First-principles data

* Hg5Zn3S7Se (P3m1): PET-OMat-S (machine-learned potential) bulk elastic modulus 52 GPa